When the reaction O-Hf(C5H5)(NMe2)2* + H2O → O-Hf(C5H5)(NMe2)(OH)* + HNMe2 (co-reactant's ligand exchange; following O-H* + HfCp(NMe2)3 → O-Hf(C5H5)(NMe2)2* + HNMe2; the grafted Hf is bonded to two O and one OH of the surface) on hydroxylated m-HfO₂(001) (7.6 bridging OH nm⁻²) (1.06 nm² slab cell) is calculated with HSE06-D3(BJ)//r2SCAN+rVV10 (remark: not checked against measurements), the binding energy before reaction (negative if bound) is -0.87 eV, the energy change on going from the separated reactants to the separated products is -0.38 eV, the reaction energy at the most stable site found, from separated reactants to separated products is -1.24 eV, the pre-desorption reaction energy, from separated reactants to adsorbed products is -1.20 eV and the desorption energy of the gaseous product is 0.82 eV.

We ran LDA + Landauer transport on Mn at the Σ5 (310)[001] symmetric tilt grain boundary in bcc Mo (substituting for Mo, 3.19 solute atoms per nm²) (remark: the same calculation in r2SCAN missed its lab check on pure metals' clean boundaries; the functionals differ widely on the added resistance; what a magnetic solute adds depends strongly on the functional; the functionals differ on the solute's moment; may not be converged) and found that its specific resistance for spin-up electrons is 1.49 fΩ m² and its specific resistance of the spin-down channel is 1.23 fΩ m².

We ran HSE06 on the H interstitial adjacent to an O vacancy defect in HZO (HfZrO₄) (Pc) (alloy with ordered site occupancies, energetically preferred defect structure taken separately for each charge) (remark: not checked against measurements) and found that its Ω_rel for q = -1 with EF at the valence-band maximum is 0.7 Å3, its charge-state -1 relaxation volume, Fermi level pinned to the conduction band edge is -1.0 Å3, its change in formation energy per unit tensile biaxial strain in the (001) plane for charge state -1 with the Fermi level at the valence band maximum is -49 meV/% and its strain derivative of the defect formation energy under uniaxial tension along [100], charge state -1, Fermi level at the VBM is 8 meV/%.

When the bound P–vacancy pair, with the vacancy on the Si site, in titanium disilicide (TiSi₂) (Fddd) (P with 5 Ti and 9 Si neighbors) is calculated with r2SCAN+rVV10 on rescaled r2SCAN geometries (remark: not checked against measurements; a lower, broken-up form of the interstitial isn't counted), the binding energy of interstitial phosphorus to the vacancy excluding ZPE (positive for attraction) is 5.31 eV and the energy released when the vacancy captures an interstitial P atom (positive if exothermic, with r²SCAN zero-point correction) is 5.32 eV.

When the reaction O-H* + MoCl5 → O-MoCl4* + HCl at a full inhibitor layer of 3-hexyne (bound by hexyne + H* → C6H11*; 2.7 per nm²), less one molecule per cell, on amorphous TiO₂ with 4.1 OH/nm² (at a gas pressure of 10 Pa, in a 1.46 nm² simulation cell) is calculated with transition-state theory on rev-vdW-DF2//r2SCAN+rVV10 (remark: not checked against measurements; an unconfirmed saddle; its electronic state is in doubt; one patch of a glass that a learned potential made; the separated products may be too high; with estimated vibrations), the log10(net TOF / s⁻¹) at 250 °C, without competing reactions is 1.0, the log10(net TOF / s⁻¹) at 400 °C, without competing reactions is 0.7 and the log10(net TOF / s⁻¹) at 550 °C, without competing reactions is 0.6.

When the gas-phase reaction In(SiH3)3 → In(SiH3)2 + SiH3 is calculated with a collision-limit estimate on ωB97M-V//PBE0-D3(BJ) (remark: not checked against measurements), the common logarithm of an upper bound on the high-pressure-limit rate constant in s⁻¹ at 200 °C is -10.0, the common logarithm of an upper bound on the high-pressure-limit rate constant in s⁻¹ at 300 °C is -5.0 and the common logarithm of an upper bound on the high-pressure-limit rate constant in s⁻¹ at 400 °C is -1.5.

We ran r2SCAN + T-matrix and Boltzmann transport on Sb on P's site in zinc-blende AlP (F-43m) (neutral, 1e20 defects/cm³) (remark: this method missed its lab check) and found that its mean rate of pure mass-difference scattering of phonons by defects at 1 THz is 0.45 ns⁻¹, its mean rate of pure mass-difference scattering of phonons by defects at 1.5 THz is 3.3 ns⁻¹, its mean rate of pure mass-difference scattering of phonons by defects at 2 THz is 19 ns⁻¹, its mean rate of pure mass-difference scattering of phonons by defects at 3 THz is 220 ns⁻¹, its mean rate of pure mass-difference scattering of phonons by defects at 4 THz is 76 ns⁻¹ and its mean rate of pure mass-difference scattering of phonons by defects at 6 THz is 52 ns⁻¹.

When a freestanding nanowire (growth direction [111], diameter 0.75 nm) of cobalt monosilicide (CoSi) (P2₁3) (modeled as a periodic Co₁₆Si₁₆ cell of 32 atoms) is calculated with RPBE on rescaled r2SCAN geometries (remark: partly reconstructed from the ideal cut; a lower magnetic state may have been missed), the maximum atomic magnetic moment is 1.63 Bohr magnetons, the minimum local magnetic moment (negative if antiparallel to the largest) is -0.04 Bohr magnetons and the Σμ_i over all atoms in the 32-atom cell is 9.69 Bohr magnetons.

When the etch step (*O)SiF3 + HCl(g) → *OH + SiClF3(g) (HCl breaking the last Si-O back bond; once the site has reacted with 2 HF) on amorphous SiO₂ with an OH coverage of 4.1 nm⁻² (initial Si site coordination: 3 F at 1.57/1.57/1.57 Å + 1 O at 1.59 Å, A_cell = 1.45 nm²) is calculated with transition-state theory on ωB97M-V//r2SCAN+rVV10 (remark: r2SCAN+rVV10 missed its lab check on barriers; one patch of a glass that a learned potential made; one site of one small amorphous model; the surface is metastable, as it has a lower form), the lg(r/s⁻¹) per free surface site at 25 °C, starting from the gas at a pressure of 1 Torr is -15.5, the lg(r/s⁻¹) per free surface site at 250 °C, starting from the gas at a pressure of 1 Torr is -8.0, the lg(r/s⁻¹) per free surface site at 600 °C, starting from the gas at a pressure of 1 Torr is -4.0, the log10(k/s⁻¹) from the adsorbed state at 25 °C is -13.0, the log10(k/s⁻¹) from the adsorbed state at 250 °C is -2.2 and the log10(k/s⁻¹) from the adsorbed state at 600 °C is 3.5.

We ran rev-vdW-DF2 on an ordered monolayer of the amine C10H6F17N (R-NH2 → RNH2*, R = 1H,1H,2H,2H-perfluorodecyl) on unmodified tungsten (110) (2.83 molecules/nm², 1 per cell) (remark: this kind of calculation missed its lab check; such changes were mostly too negative) and found that its work-function modification Δϕ due to the coating is -1.38 eV.

We ran LAK on r2SCAN geometries on an O atom (bonded to 2 In and 2 Ga; to 1 In and 2 Ga without the defect; 2.67 Å from the defect) at an O vacancy holding two H (charge 0; as two H on metals; the missing O was bonded to 3 In and 1 Ga; nearest metals In at 2.2 Å, In at 2.2 Å, In at 2.2 Å, Ga at 2.3 Å and In at 3.1 Å) in a-In–Ga–Zn–O with cation ratio In:Ga:Zn = 4:1:1 (remark: such values missed their lab check; a learned potential made the glass) and found that its ¹⁷O quadrupole coupling C_Q (eQV_zz/h) is 2.26 MHz.

When polar orthorhombic (Pca21) HfO2 with Er on 12.5% of the cation sites and compensating vacancies on 3.12% of the O sites (stress-free, one quasi-random Hf28Er4O62 cell, uniform polarization reversal with oxygen crossing the cation planes, through Pbcm) is calculated with r2SCAN+rVV10, the mean anion displacement relative to the cations is 0.753 Å and the effective charge per anion over the polarization reversal path is -2.02 e.

We ran rev-vdW-DF2 on an ordered monolayer of the carboxylic acid C11H5F17O2 (R-COOH → RCOO* + ½ H2, R = 1H,1H,2H,2H-perfluorodecyl) on clean TiN(100) surface (3.2 molecules/nm², 2 per cell) (remark: this kind of calculation missed its lab check; such tilts were far too large) and found that its tail tilt ⟨θ⟩ from the surface normal is 34 °.

We ran r2SCAN-D4//ωB97X-D3(BJ) on the gas-phase ion-pair formation e⁻ + AlH(NMe2) → Al(NMe2)⁺ + H⁻ + e⁻ (remark: not checked against measurements) and found that its thermodynamic threshold (T = 0 K) is 9.02 eV.

When a Si-for-Ga substitution adjacent to a C-for-O substitution in β-gallium(III) oxide (charge -1, on the O site with 4 Ga at 1.87 to 2.07 Å and the Ga site with 4 O at 1.84 to 1.87 Å, atom: C with 1 Si at 1.76 Å and 3 Ga at 1.95 to 2.00 Å, part of the defect) is calculated with r2SCAN, the net Bader charge on C in the ground state is -1.99 e.

We ran ωB97M-V without VV10//ωB97X-D3(BJ) on gaseous SnCl3(OPh) (name: trichloro(phenoxo)tin) and found that its permanent dipole moment is 1.16 D.

When the gas-phase dissociative ionization e⁻ + SbH2(SiMe3) → SbH(SiMe3)⁺ (rearranged) + H + 2 e⁻ is calculated with PBE0-D3(BJ)//ωB97X-D3(BJ) (remark: not checked against measurements), the thermodynamic threshold (T = 0 K) is 10.18 eV.

When an N atom (in C11H24N3Zr; bonded to 2 C and Zr) of reacted ZrCp(NMe2)3 (turned into C11H24N3Zr (with H from the slab, on Ga and O)) on amorphous InGaZnO₄ with 6.9 OH groups/nm² (coverage = 0.86/nm2) is calculated with HSE06 ΔSCF on r2SCAN+rVV10 geometries (remark: its lab check passed, but had no case like this; one small patch, and a learned potential made the glass; the surface is metastable, as it has a lower form; other products may be lower), the N 1s core-level binding energy (CLBE, from the surface's pre-adsorption vacuum level, aligned to one measured peak) is 403.44 eV.

When the reaction PCl3(g) → PCl2* + Cl* (dissociative adsorption) at the two atoms of one dimer (bare Si and bare Si) on otherwise Cl-covered Si(001)-2×1 (2.36 nm² cell) is calculated with transition-state theory on rev-vdW-DF2//r2SCAN+rVV10 (remark: r2SCAN+rVV10 missed its lab check on barriers), the lg(r/s⁻¹) per vacant site for reaction from the gas phase at 1000 °C and 1 Torr is 4.3.

When the homogeneous gas reaction in which RhCl(CO)₂ and Zn(C₂H₅)₂ swap ligands to yield Rh(C₂H₅)(CO)₂ and Zn(C₂H₅)Cl is calculated with ωB97M-V on a saddle from the learned potential OrbMol-v2 (remark: not checked against measurements; DFT didn't confirm this saddle), the Eel(TS) − Eel(separated reactants) for singlet step 2 of 2 is -161.7 kJ/mol.

When Y on Si's site in beta-Si3N4 (P63/m) (charge -1, no free-carrier scattering, 1e20 defects/cm³) is calculated with r2SCAN + T-matrix and Boltzmann transport (remark: this method missed its lab check on dopants that give free carriers; the defect's scattering is probably a little low; this method makes the pure crystal's conductivity far too high), the mean phonon scattering rate at 2 THz due solely to defect-induced IFC changes is 4.1 ns⁻¹, the mean phonon scattering rate at 3 THz due solely to defect-induced IFC changes is 59 ns⁻¹, the mean phonon scattering rate at 4 THz due solely to defect-induced IFC changes is 220 ns⁻¹, the mean phonon scattering rate at 6 THz due solely to defect-induced IFC changes is 260 ns⁻¹, the mean phonon scattering rate at 8 THz due solely to defect-induced IFC changes is 190 ns⁻¹ and the mean phonon scattering rate at 12 THz due solely to defect-induced IFC changes is 140 ns⁻¹.

We ran HSE06 on As on O's site in monoclinic ZrO2 (P21/c) (in its lowest form at each charge) (remark: not checked against measurements) and found that its (+1/-1) charge transition level above the VBM at -1.5% hydrostatic volume change is 3.529 eV, its (+1/-1) charge transition level above the VBM at +1.5% hydrostatic volume change is 3.654 eV, its defect level E(+1/-1) − Ev, (001) biaxial strain of -2% is 3.812 eV, its defect level E(+1/-1) − Ev, (001) biaxial strain of +2% is 3.450 eV, its defect level E(+1/-1) − Ev, uniaxially stressed along [100] to -1% strain is 3.551 eV and its defect level E(+1/-1) − Ev, uniaxially stressed along [100] to +1% strain is 3.631 eV.

We ran optB88-vdW//r2SCAN+rVV10 on an inhibitor layer of 3-hexyne (bound by hexyne → C6H9* + ½ H2) on bare Pt(111) slab (lateral cell area: 1.67 nm²) (remark: r2SCAN+rVV10 missed its lab check on layers' densities and losses) and found that its stepwise reaction energy per added molecule for a coverage increase from 0 to 0.6 molecules/nm² is -2.41 eV, its stepwise reaction energy per added molecule for a coverage increase from 0.6 to 1.2 molecules/nm² is -2.26 eV, its stepwise reaction energy per added molecule for a coverage increase from 1.2 to 1.8 molecules/nm² is -2.05 eV, its stepwise reaction energy per added molecule for a coverage increase from 1.8 to 2.4 molecules/nm² is -1.66 eV, its stepwise reaction energy per added molecule for a coverage increase from 2.4 to 3 molecules/nm² is -0.81 eV and its stepwise reaction energy per added molecule for a coverage increase from 3 to 3.6 molecules/nm² is 0.65 eV.

We ran r2SCAN ΔSCF on r2SCAN+rVV10 geometries on a surface As atom (bonded to Ga and 2 In; level with the surface's top heavy atom; one of 3 alike) of clean In₀.₅Ga₀.₅As(110) (remark: its lab check passed, but had no case like this; the alloy is an ordered stand-in; its calibration, in a metal, may not carry over) and found that its arsenic 3d5/2 ionisation energy referred to the vacuum level and calibrated against one measured line is 45.30 eV.

When the reaction [C2H5O]* + Ru(EtCp)2 → EtCp* + [C2H5O]Ru(EtCp) (Ru(EtCp)2 = bis(ethylcyclopentadienyl)ruthenium) at a full inhibitor layer of ethanol (bound by EtOH → C2H5O* + ½ H2; 4.7 per nm²), less one molecule per cell, on bare Cu(111) slab (lateral cell area: 1.48 nm²) is calculated with r2SCAN+rVV10 (remark: not checked against measurements), the ΔEr for non-interacting reactants going to non-interacting products is 2.08 eV.

When a Be-for-Ga substitution adjacent to an As antisite on the Ga site in zinc-blende gallium arsenide (F-43m) (charge -1, Cs symmetry, local vibrational mode: the 2nd highest of 3) is calculated with HSE06 at r2SCAN's lattice, the harmonic mode frequency ω (64-site supercell, Brillouin zone sampled at one point) is 500 cm⁻¹.

When oxygen vacancy (V_O) in amorphous indium gallium zinc oxide with In:Ga:Zn = 3:2:1 (174-atom model no. 1) is calculated with HSE06 (relaxed in HSE06) + transition-state theory with r2SCAN prefactors (remark: a learned potential made the glass; not checked against measurements), the log₁₀ Dq (cm² s⁻¹), q = +2, at 100 °C is -20.5, the log₁₀ Dq (cm² s⁻¹), q = +2, at 200 °C is -16.2, the log₁₀ Dq (cm² s⁻¹), q = +2, at 300 °C is -13.4 and the log₁₀ Dq (cm² s⁻¹), q = +2, at 400 °C is -11.5.

We ran LAK on r2SCAN geometries on an O atom (bonded to 3 In and 1 Zn; 2.68 Å from the defect) at interstitial H (charge -1; as a hydroxyl; nearest metals In at 2.3 Å, Zn at 2.3 Å, In at 2.4 Å, In at 2.5 Å and In at 2.9 Å) in amorphous In-Zn oxide (In:Zn = 2:1) (remark: such values missed their lab check; a learned potential made the glass; it may ionize in a larger cell; metals trap two of the electrons, and in HSE06 such forms are almost never as stable as charge +1; includes a lasting rearrangement of the glass) and found that its ¹⁷O quadrupole coupling C_Q (eQV_zz/h) is 2.76 MHz.

When the reaction Si-O + NH3 → Si-NH2 + H-O of one molecule with one Si-O bond in Si₂₂C₂₂O₃₃H₆₆ model of organosilicate glass (SiCOH) with a methyl-to-silicon ratio of 1 (attacked Si centre linked to 3 O and 1 C, at one 1.65 Å bond selected for a low-lying TS and product, leaving O shared by 2 Si at an angle of 128°) is calculated with r2SCAN+rVV10 (remark: this method missed its lab check on reaction energies; the glass is a bond-switching model), the Gibbs free energy of reaction at 25 °C with each gas at 1 bar is 0.42 eV, the Gibbs free energy of reaction at 400 °C with each gas at 1 bar is 1.03 eV and the Gibbs free energy of reaction at 900 °C with each gas at 1 bar is 1.78 eV.

We ran PBEsol ΔSCF on r2SCAN geometries on F on O's site in Si2N2O (Cmc21) (charge -1, atom: F with 1 Si at 1.77 Å, part of the defect) (remark: such values missed their lab check, which had only other elements) and found that its F 1s XPS chemical shift vs. F on the O site (q = +1) is -5.59 eV.

We ran optB88-vdW//rev-vdW-DF2 on Mo(NH)Cl3 adsorbed on Mo/N-terminated β-Mo2N(001) (remark: the same calculation in rev-vdW-DF2 missed its lab check; the program warned about an electronic state) and found that its formation energy taking Mo(s), HCl(g), NH₃(g) and H₂(g) as the reference states is -5.76 eV.

When the reaction RhH(PF3)4(g) + 1/3 Si3H8(g) → RhSi(s) + 4 PF3(g) + 11/6 H2(g) is calculated with ωB97M(2) with measured sublimation enthalpies and rev-vdW-DF2's formation energy of the solid (remark: the same calculation in ωB97M-V missed its lab check), the enthalpy change of the reaction at 298 K is 0.22 eV.